r²SCAN ΔSCF on r²SCAN+rVV10 geometries predicts that a surface Ti atom (bonded to H and 8 Si, and to Se of the adsorbate; level with the adsorbate-free surface's top heavy atom) beside reacted H2Se (split into HSe (on Si and Ti) and H (on Si and Ti)) on pristine C54 TiSi₂(001) (adsorbed at a surface density of 0.64 × 10¹⁴ per cm²) (remark: its lab check passed, but had no case like this; the thin slab distorts; the surface is metastable, as it has a lower form; other products may be lower) has a Ti 2p3/2 binding energy shift relative to the substrate peak of 0.63 eV, a Ti 2p3/2 initial-state shift vs. the substrate line of 0.98 eV and a core-hole screening contribution to the Ti 2p3/2 BE shift relative to the substrate signal of -0.35 eV.

r2SCAN gives an O atom (bonded to 3 In; 3.66 Å from the defect) at interstitial H (charge -1; as a hydroxyl; nearest metals Zn at 2.6 Å, In at 2.7 Å, Ga at 3.4 Å, Ga at 3.5 Å and Zn at 3.6 Å) in low-density a-InGaZnO₄ model with ρ = 5.24 g·cm⁻³ (remark: such values missed their lab check; a learned potential made the glass; metals trap two of the electrons, and in HSE06 such forms are almost never as stable as charge +1; includes a lasting rearrangement of the glass) a ¹⁷O C_Q of 4.45 MHz and an EFG asymmetry parameter η of 0.62.

HSE06 gives Ir replacing Al in AlSb (Δμi = 0 for all elements, relative to the elemental phases) (remark: a hybrid suits this metal reservoir poorly; not checked against measurements) a defect formation energy at mid-gap of 2.41 eV, a favoured charge state with the Fermi energy at the middle of the band gap of 0.00 e, a formation energy at the VBM for charge state +1 of 1.95 eV, a formation energy at the VBM for charge state 0 of 2.41 eV, a formation energy at the VBM for charge state -1 of 3.33 eV and a formation energy at the VBM for charge state -2 of 4.68 eV.

LAK on r²SCAN geometries gives an O atom (bonded to 1 Ga and 3 Zn; 2.68 Å from the defect) at interstitial H (charge -1; as H on metal; nearest metals Zn at 1.6 Å, Zn at 1.7 Å, Ga at 2.8 Å, Ga at 3.3 Å and Zn at 3.4 Å) in amorphous Ga-Zn oxide (Ga:Zn = 1:1) (remark: such values missed their lab check; a learned potential made the glass; usually not the lowest form at this charge; includes a lasting rearrangement of the glass) a ¹⁷O C_Q of -2.50 MHz.

r2SCAN gives Fe replacing Sn in cassiterite (SnO₂) (spin-polarized, total moment 4 μB at charge state 0 and 5 μB at charge state -1) (remark: such energies were too low in their lab check) a photon energy of vertical emission on electron capture at charge 0, if radiative of 0.06 eV and an optical ionization energy (vertical) for hole detrapping from charge 0 of 1.72 eV.

rev-vdW-DF2 gives F transfer to the surface (NbF₅* → NbF₄* + F*) on the Si-terminated NbSi₂(101̄2) slab with a preadsorbed Nb layer of 16.9 atoms nm⁻² (simulation cell of 1.53 nm² in the surface plane) (remark: this method missed its lab check on clean surfaces' barriers; the surface itself rearranges; the layer rearranges into a lower form than its reference; the layer is metastable; only an estimate, as no saddle converged) an ETS relative to the gas-phase reactant of -4.89 eV and a change in transition-state energy from the clean surface, with both energies relative to the gas of -4.20 eV.

r²SCAN on HSE06 geometries predicts that Co on Si's site in Si2N2O in Cmc21 (charge 0, spin 5/2, about C1 symmetry, nucleus: N with 2 Si at 1.71 to 1.72 Å and 1 Co at 1.84 Å, 1.84 Å from the atom with the most spin) has a local spin population from Voronoi analysis of 0.427 electrons.

rev-vdW-DF2 gives the band of the Si-O stretch of OH bonded to Ga and Si (one mode per cell) at the reacting site after the step O-SiMe3* + GaMe3 → O-GaMe2* + SiMe4 (earlier: SiMe3(NMe2) binds at O-H and loses NMe2 as HNMe2) on α-cristobalite SiO₂(101) surface with 4.9 single silanol groups per nm² (lateral cell size 1.6 nm²) (remark: not checked against measurements; the product may have lower forms) an IR band intensity per simulation cell (electric field along the surface normal) of 45 km/mol.

rev-vdW-DF2 gives C₂H₂ adsorbed on the (100) facet of NiAl with Al as the terminating layer a ΔZPE_ads of 0.05 eV, a q_Bader(ads) of -2.41 e, a work function change upon adsorption at one adsorbate per 1.0 nm² of 0.02 eV and a highest adsorbate normal-mode frequency (harmonic approximation) of 2970 cm⁻¹.

r²SCAN+rVV10 gives a free-standing (100) film of 6 cation layers cut from non-polar orthorhombic (Pbcn) ZrO2 (indexed on a 5.0 × 5.6 × 5.2 Å cell, with 1 × (O replaced by 2 F) on each face per 29 Å² cell) (remark: not checked against measurements; the Pbcn crystal isn't quite a minimum) a longitudinal surface stress along the 5.18 Å edge of the surface cell (negative if compressive) of 2.53 N/m, a surface stress τ transverse to the 5.18 Å unit-cell edge (τ > 0 tensile) of 7.18 N/m and a surface shear stress magnitude along the 5.18 Å cell vector of 1.26 N/m.

rev-vdW-DF2 with HSE06 band edges gives Rh on Ba's site in tetragonal BaTiO3 in P4mm (with the pure elements as reservoirs) (remark: the perfect host is probably unstable at 0 K; not checked against measurements) a defect formation energy at mid-gap of 7.46 eV and a favoured charge state with the Fermi energy at the middle of the band gap of 1 e.

r2SCAN predicts that a vacancy of Si next to interstitial H in β-Si3N4 in P63/m (net spin 0 μB at charge -1 and 1 μB at charge -2, in a metastable form at charge -2) (remark: one charge is never the lowest (negative U); this method missed its lab check) has a double acceptor level (−/2−) above Ev of 1.70 eV and a double acceptor level (−/2−) below Ec of 3.29 eV.

rev-vdW-DF2 on r²SCAN+rVV10 geometries predicts that one HCl molecule on free-standing monolayer h-BN with a 13-atom hole of the three rings about one B, singly H-terminated at all 9 rim atoms (remark: r2SCAN+rVV10 missed its lab check on the few such cases measured) has a physisorption energy (negative if bound) of -0.252 eV.

r2SCAN gives Pd migration by the vacancy mechanism in MoSi2 in I4/mmm (on Si's site, paired with a vacancy of Si) a net atomic charge of Pd from Bader analysis, lowest-energy state of -0.49 e, a Pd magnetic moment in the lowest-energy configuration of 0 μ_B, a ΔV_rel (ground state) of 1.6 Å³, a shortest Pd-Mo distance in the lowest-energy state of 2.53 Å and a shortest Pd-Si distance in the lowest-energy state of 2.56 Å.

r²SCAN ΔSCF on r²SCAN+rVV10 geometries gives a C atom (in CH3Al; bonded to 3 H and Al) of reacted AlMe3 (split into CH3Al (on Ga and N) and 2 × CH3 (on Ga)) on bare GaN(10-10) (coverage 1.01 per nm²) (remark: its lab check passed, but had no case like this; other products may be lower) an EB(C 1s) (adsorbate-free surface E_vac = 0, calibrated to one experimental line) of 289.20 eV.

r²SCAN on HSE06 geometries predicts that a pair made of B replacing Mg and F replacing O in MgO (charge +1, spin 1/2, about Cs symmetry, nucleus: O with 5 Mg at 1.97 to 2.06 Å, 2.77 Å from the atom with the most spin, mean of 2 alike) (remark: in a test radical the isotropic part was over 25% off the all-electron value) has a ¹⁷O hyperfine coupling (Axx + Ayy + Azz)/3 of -43.8 MHz and an anisotropic ¹⁷O hyperfine coupling constant b (A∥ = a + 2b) of -5.28 MHz.

r2SCAN gives As on Te's site next to P on Te's site in zinc-blende CdTe in F-43m (charge +2, C1 symmetry, further mode above the host's phonon bands: the 3rd highest of 4 calculated, largest on a Cd with 3 Te as neighbours) (remark: the defect has a further local mode, which wasn't calculated) a harmonic vibrational wavenumber of 170 cm⁻¹.

PBE0-D3(BJ)//ωB97X-D3(BJ) gives an intermediate of the gas-phase reaction WF6 + Si(NH2)(OSiH3)3 → W(NH2)F5 + SiF(OSiH3)3 (singlet, with both the old and the new bonds; second reactant: a molecular model of an amino group on oxide; surface modeled: silicon oxynitride) (remark: not checked against measurements) a 298 K enthalpy referenced to the isolated reactants of 30.7 kJ/mol.

PBEsol on rescaled r²SCAN geometries predicts that cleavage through a sheet of Se on Si sites in the (111) plane of CoSi2 in Fm-3m (fluorite-type structure, 2.05 Se per nm² or 1 per 4 primitive cells of the plane, neutral cell, cut between atomic planes 1.53 Å apart, with Si outermost on both sides) (remark: not checked against measurements) has a segregation energy per Se atom from the bulk to the relaxed fracture surface (negative for an embrittler) of -2.12 eV, a relaxed (W_sep − W_sep,pure)/W_sep,pure of -20.3 % and a relaxed work of separation W_sep (both surfaces combined) of 2.73 J m⁻².

HSE06-D3(BJ)//r²SCAN+rVV10 predicts that the reaction O-H* + (O)2GaMe* → (O)3Ga* + CH4 (later ligand exchange; following O-H* + GaMe3 → O-GaMe2* + CH4 and then O-H* + O-GaMe2* → (O)2GaMe* + CH4; the grafted Ga is bonded to three O of the surface) on hydroxylated m-HfO₂(001) with 7.6 bridging OH per nm² (periodic cell with a 1.06 nm² cross section) (remark: not checked against measurements; may be largely strain) has a reaction energy to the separated products of 1.77 eV, a ΔE to the adsorbed products (before desorption) of 1.55 eV and a volatile by-product desorption energy of 0.21 eV.

r2SCAN gives a pair made of Li replacing Ga and an O vacancy in monoclinic Ga₂O₃ (with the O site 3-coordinated by Ga (⟨d⟩ = 1.91 Å) and the Ga site 6-coordinated by O (⟨d⟩ = 2.00 Å), net spin moment 1 μ_B at q = -1, 0 μ_B at q = -2, q = -2 metastable) (remark: one charge is never the lowest (negative U); the host also self-traps holes; such barriers missed their lab check, and real ones can be far lower) a nonradiative hole capture barrier in the Marcus approximation, charge state -2 before capture of 0.26 eV.

r²SCAN + transition-state theory with a kT/h prefactor gives Si_2O≡Si dangling bond near the Si(001)/HfO₂ interface (0.4 Å into the Si from interface 1, the upper (001) face of Si against HfO2, total charge 0, reaction: Si-H → bare Si + H in a nearby bond) (remark: one path at one site in one model; the same calculation in HSE06 missed its lab check) a base-10 logarithm of the zero-point-corrected forward rate in s⁻¹ at 125 °C of -21.0 and a base-10 logarithm of the zero-point-corrected forward rate in s⁻¹ at 400 °C of -6.9.

HSE06 on r²SCAN geometries gives an In atom (bonded to 5 O; to 6 O without the defect; 2.72 Å from the defect) at an O vacancy (charge 0; the missing O was bonded to 1 In and 3 Ga; nearest metals Ga at 1.6 Å, Ga at 1.7 Å, Ga at 2.3 Å, In at 2.7 Å and Ga at 3.2 Å) in amorphous In-Ga oxide (In:Ga = 1:2) (remark: such values missed their lab check, which had only other elements; a learned potential made the glass) a ¹¹⁵In quadrupolar coupling constant C_Q of 259 MHz.

DD-RSH-CAM gives Be replacing La in rhombohedral LaAlO₃ in R3̄c, No. 167 (remark: this method missed its lab check) a lowest stable charge state of -1 e.

r²SCAN+rVV10 gives the added Al atom (originally bonded to 5 F) carrying 3 CH3COO (the surface has 3 F fewer) on α-AlF₃(011̄2) carrying one AlF₃ adspecies (lateral cell area of 1.92 nm²) (remark: a state is an ion pair, not a neutral adsorbed molecule; a state may be metastable) a q_Bader(Al) of 2.61 e, a total ligand charge by Bader partitioning of -2.52 e, an outward displacement of the Al atom of 1.94 Å and a no. of Al-surface bonds left of 0.

harmonic transition-state theory on r²SCAN+rVV10//rev-vdW-DF2 gives the dissociation of adsorbed cyclo[C(CH₃)(SiCl₂)CHCHCHCH] into adsorbed methylcyclopentadienyl (MeCp) and adsorbed SiCl₂ on the Sc/Si-terminated (010) surface of ScSi, with lattice axes c < a < b (remark: the same calculation in rev-vdW-DF2 missed its lab check on barriers; the path may rise further; the barrier may be far too high, as the path may not begin at the reactant's lowest pose; only an estimate, as no saddle converged; further bonds break past the saddle) a log10(k1/s⁻¹), forward step, T = 200 °C of 9.4, a log10(k1/s⁻¹), forward step, T = 300 °C of 10.0, a log10(k1/s⁻¹), forward step, T = 400 °C of 10.4 and a log10 of the reverse rate constant in s⁻¹ at 300 °C, per site at unit coverages of -4.0.

r2SCAN gives vacancy-mediated migration of Li in RuTi in Pm3̄m, No. 221 (on the Ti sublattice, in a pair with one Ti vacancy) (remark: this method missed its lab check; may not be converged with the cell's size; an upper bound) an activation energy of diffusion at a fixed vacancy concentration of 3.03 eV.

r²SCAN on r²SCAN+rVV10 geometries predicts that a surface Mo atom (bonded to 10 Mo, and to C, O and S of the adsorbate; 0.1 Å above the adsorbate-free surface's top heavy atom) beside intact adsorbed COS on bare Mo(110) surface (adsorbed at a surface density of 0.89 × 10¹⁴ per cm²) (remark: partly dissociated, with a bond stretched by over 18%; at best metastable, as a reacted form is lower) has a ground-state QTAIM charge of Mo of 0.40 e and a Bader charge of Mo with the core hole (hole charge included) of -0.05 e.

PBEsol on r²SCAN+rVV10 geometries predicts that a short-circuited TiN(111)/Hf₀.₅Zr₀.₅O₂(001)/TiN(111) capacitor with a polar Pca2_1 film and Ti-terminated electrodes (8 cation layers thick, ordered alloy, rock-salt TiN strained to match the film, abrupt interfaces, single domain, polarization referenced to cubic fluorite, 1/2 extra H per outermost cation at the top interface, polarization pointing away from that interface) (remark: the same calculation in HSE06 missed its lab check; the film became distorted at an interface) has an electron barrier height for polarization directed away from the interface of 0.86 eV, an n-type Schottky barrier with polarisation pointing towards the interface of 0.33 eV, an EF − EV at the interface that the polarisation points away from of 3.15 eV and a hole SBH at the interface on the head side of the polarization vector of 3.68 eV.

ωB97M-V/SMD//B3LYP-D4 gives the aqueous Ga(OH)F(H₂O)-NHGa(OH)₂(H₂O) + OH⁻ reaction (Ga–N cleavage, GaN cluster model) (3 additional explicit water molecules, 1 M etchant, hydrolysis) (remark: this method missed its lab check; the metal has fewer neighbors than in many solids, so may react far more easily than its film; the metal may hold too few waters; ωB97M-V's barriers on metals are below measured ones; forms with a further bridge, which can be much lower, were left out) a Gibbs free energy of activation ΔG‡ at 25 °C for the greatest climb from the reactants or any previously reached minimum of 54.4 kJ/mol and a base-10 logarithm of the per-bond Eyring rate in s⁻¹ at 25 °C and an etchant concentration of 1 mol L⁻¹ of 3.3.

r²SCAN ΔSCF on HSE06 geometries gives an N atom (bonded to 3 Ga at 1.83 to 1.85 Å; 2.2 Å from the defect's centre; 1.3 Å into the GaN from the interface at the Ga face (0001) of GaN) at a Ga vacancy (charge -3; 3.4 Å into the GaN from the interface at the Ga face (0001) of GaN) in a stack of Al2O3 on GaN(0001) (remark: atoms' shifts narrowly missed their lab check; one small model of the interface; the glass has partly ordered; includes a wider rearrangement of the stack) a N 1s core-level shift relative to the same atom in the defect-free structure of -2.23 eV.

HSE06 predicts that Pca2₁ Hf₀.₅Zr₀.₅O₂ with Y on 9.38% and V on 9.38% of the cation sites (zero stress, one Hf₁₃Zr₁₃Y₃V₃O₆₄ special quasirandom structure (SQS)) (remark: the polar phase is strongly distorted) has a mean static dielectric constant at fixed strain of 30.2, a static dielectric constant along the long a axis at fixed strain of 23.5, a static dielectric constant along b at fixed strain of 31.8 and a static dielectric constant along the polar c axis at fixed strain of 35.4.